Simulation summary

crystal, space group, system, theory, remark, result
MoSi2, I4/mmm, Cr migration by the interstitial mechanism, RPBE on r2SCAN geometries, not checked against measurements, "in-plane migration barrier, (001) plane 1.06 eV; barrier to long-range 3D migration 1.42 eV"
TiSi2, Cmcm, "Ni migration by the interstitial mechanism, axes a < c < b", optB86b-vdW on r2SCAN geometries, not checked against measurements, "in-plane migration barrier, (010) plane 3.15 eV; upper bound on the 3D migration barrier 3.35 eV; dissolution energy of Ni at the rate-limiting saddle point (reference: bulk nickel) 3.18 eV"
θ-Al2O3, "C2/m, #12", "Co hopping between interstitial positions, path: the lowest for long-range travel along one line, charge 0", HSE06 hybrid DFT, not checked against measurements, migration barrier 0.03 eV
HfB2, "P6/mmm, #191", "Os diffusion by exchange with a vacancy, replacing hafnium, with a hafnium-site vacancy as its partner", optB86b-vdW on r2SCAN geometries, not checked against measurements; an upper bound; activation energies built on it missed their lab check, "in-plane migration barrier, (001) plane 5.59 eV; upper bound on the 3D migration barrier 8.88 eV; highest saddle-point energy for solute jumps, relative to the most stable solute–vacancy pair 4.55 eV"
zinc-blende GaP, "F-43m, #216", "Au hopping between interstitial positions, path: the lowest for long-range travel, charge +1", DFT (PBEsol), not checked against measurements, migration barrier 0.44 eV
TaC, "Fm-3m, #225", Mg hopping between interstitial positions, RPBE on r2SCAN geometries, not checked against measurements, barrier to long-range 3D migration 1.59 eV; dissolution energy of Mg at the rate-limiting saddle point (reference: bulk magnesium) 11.32 eV
TaSi2, "P6_222, #180", "Ir diffusion by exchange with a vacancy, replacing tantalum, with a tantalum-site vacancy as its partner", optB86b-vdW on r2SCAN geometries, not checked against measurements; an upper bound; a lower path may be missing; activation energies built on it missed their lab check, "barrier to long-range 3D migration 5.66 eV; highest saddle-point energy for solute jumps, relative to the most stable solute–vacancy pair 4.08 eV"
zinc-blende InP, F-43m, "C migration by the interstitial mechanism, path: the lowest for long-range travel, charge 0", r2SCAN meta-GGA, a change of spin could lower the barrier, migration barrier 1.27 eV
diffusion of the pair of substitutional Cl and a vacancy on Al sites along the coincidence interface of Al3Sc(111) with Si-terminated 3C-SiC(111), -, "4:13 surface unit cells, twist angle 13.9°, in-plane strain in SiC of 4.1% and 4.1%", r2SCAN meta-GGA, this method missed its lab check; an idealized interface; a lower path may exist, "energy barrier to migration along [10-1] 2.43 eV; energy barrier to migration along [-12-1] 2.43 eV; excess migration barrier over bulk for the easiest direction 0.83 eV; migration barrier in the easiest direction minus the bulk's, plus the segregation energy -1.45 eV"
HfC, "Fm-3m, #225", "Rh diffusion by exchange with a vacancy, replacing hafnium, with a hafnium-site vacancy as its partner", PBEsol on r2SCAN geometries, not checked against measurements; a lower path may be missing; activation energies built on it missed their lab check, "barrier to long-range 3D migration 4.41 eV; highest saddle-point energy for solute jumps, relative to the most stable solute–vacancy pair 3.36 eV"
diffusion of the interstitial N along the coincidence interface of Si-terminated NiSi2(111) with N-terminated TiN(111), -, "7:12 surface unit cells, twist angle 10.9°, in-plane strain in TiN of -2.8% and -2.8%", DFT (PBEsol), the same calculation in r2SCAN missed its lab check; an idealized interface, "energy barrier to migration along [-101] 1.68 eV; energy barrier to migration along [1-21] 1.68 eV; excess migration barrier over bulk for the easiest direction 1.33 eV; migration barrier in the easiest direction minus the bulk's, plus the segregation energy -0.59 eV"
ZrB2, "P6/mmm, #191", Pt hopping between interstitial positions, optB86b-vdW on r2SCAN geometries, not checked against measurements; a lower path may be missing, "in-plane migration barrier, (001) plane 4.33 eV; upper bound on the 3D migration barrier 4.34 eV; Em for the direct interstitial mechanism, solute never residing on a host site 0.40 eV"
periclase (MgO), -, "migration of the Be_{Mg}–Va_{Mg} pair, path: the lowest for long-range travel, charge -2", DFT (PBEsol), not checked against measurements, migration barrier 1.84 eV
Mo2C, "Pbcn, #60", "Na hopping between interstitial positions, axes a < c < b", optB86b-vdW on r2SCAN geometries, not checked against measurements, activation energy for migration in the [001] direction 0.84 eV; barrier to long-range 3D migration 2.26 eV; dissolution energy of Na at the rate-limiting saddle point (reference: bulk sodium) 7.26 eV
TiSi, "Pnma, #62", "Pd hopping between interstitial positions, setting with b shortest and a longest", r2SCAN meta-GGA, not checked against measurements, activation energy for migration in the [010] direction 1.58 eV; barrier to long-range 3D migration 1.86 eV; dissolution energy of Pd at the rate-limiting saddle point (reference: bulk palladium) 4.72 eV
HfN, Fm-3m, "Rh migration by the vacancy mechanism, on N's site, paired with a vacancy of N", PBEsol on r2SCAN geometries, not checked against measurements; activation energies built on it missed their lab check, "barrier to long-range 3D migration 3.35 eV; highest saddle-point energy for solute jumps, relative to the most stable solute–vacancy pair 2.53 eV"
O interstitial diffusion within the plane of the Σ3 (112)[1-10] symmetric tilt GB in CsCl-type RuAl, -, -, r2SCAN meta-GGA, not checked against measurements, "energy barrier to migration along [1-10] 1.39 eV; energy barrier to migration along [11-1] 1.99 eV; excess migration barrier over bulk for the easiest direction -0.21 eV; migration barrier in the easiest direction minus the bulk's, plus the segregation energy -0.81 eV"
diffusion of the pair of substitutional Ta and a vacancy on Si sites along the (211) twin boundary in C11b WSi2, -, -, r2SCAN meta-GGA, not checked against measurements, energy barrier to migration along [1-20] 3.63 eV; energy barrier to migration along [21-5] 3.98 eV; excess migration barrier over bulk for the easiest direction 2.21 eV
CuAu-I ordered GaInAs2, "P-4m2, #115", "vanadium hopping between interstitial positions, an ordered alloy, path: the lowest for long-range travel within one plane, charge +2", r2SCAN meta-GGA, an unconfirmed saddle; not checked against measurements, "migration barrier 1.04 eV; migration volume (positive if pressure raises the barrier) 12.9 Å3; slope of migration energy vs. tensile biaxial strain in the (001) plane -40 meV/%; min. dE_m/dε over orientations (uniaxial stress ∥ [100], tetragonal cell, tensile ε > 0) -21 meV/%; highest slope of migration energy versus tensile strain among orientations, uniaxial stress along [100] (tetragonal axes) -19 meV/%"
cubic BAs, F-43m, "Co migration by the interstitial mechanism, path: the lowest for long-range travel, charge 0", HSE06 hybrid DFT, not checked against measurements, "migration barrier 1.42 eV; migration volume (positive if pressure raises the barrier) 3.8 Å3; dE_m/dε for in-plane biaxial strain, (001) plane (ε > 0 in tension, min. over orientations) -65 meV/%; highest slope of migration energy vs. tensile biaxial strain in the (001) plane among hop orientations -47 meV/%; lowest (signed) strain coefficient of the migration energy among orientations, under uniaxial tension along [110] -57 meV/%; maximum strain derivative of the migration barrier over orientations, uniaxial stress along [110] (tensile strain positive) 11 meV/%"
diffusion of the interstitial O along the metastable form of the coincidence interface of Al3Sc(111) with N-terminated wurtzite AlN(000-1), -, "4:13 surface unit cells, twist angle 13.9°, in-plane strain in AlN of 3.2% and 3.2%", r2SCAN meta-GGA, this method missed its lab check; an idealized interface; the clean interface may be only metastable, "energy barrier to migration along [10-1] 1.34 eV; energy barrier to migration along [-12-1] 1.34 eV; excess migration barrier over bulk for the easiest direction 0.75 eV; migration barrier in the easiest direction minus the bulk's, plus the segregation energy -1.40 eV"
zinc-blende GaAs, -, "Ni hopping between interstitial positions, path: the lowest for long-range travel, charge 0", HSE06 hybrid DFT, -, migration barrier 0.44 eV
IrSi, "Pnma, #62", "Au diffusion by exchange with a vacancy, substitutional on the Ir site, paired with an Ir vacancy, b < a < c setting", PBEsol on r2SCAN geometries, not checked against measurements; an upper bound; activation energies built on it missed their lab check, "activation energy for migration in the [010] direction 3.22 eV; upper-bound migration barrier for diffusion in the (001) plane 3.43 eV; upper bound on the 3D migration barrier 3.44 eV; highest saddle-point energy for solute jumps, relative to the most stable solute–vacancy pair 2.77 eV"
diffusion of the interstitial H along the coincidence interface of IrAl(110) with Ta-terminated WC-type TaN(0001), -, "9:16 surface unit cells, twist angle 5.9°, in-plane strain in TaN of -0.4% and -4.2%", DFT (PBEsol), the same calculation in r2SCAN missed its lab check; an idealized interface, "energy barrier to migration along [001] 0.67 eV; energy barrier to migration along [1-10] 0.67 eV; excess migration barrier over bulk for the easiest direction 0.11 eV; migration barrier in the easiest direction minus the bulk's, plus the segregation energy -1.40 eV"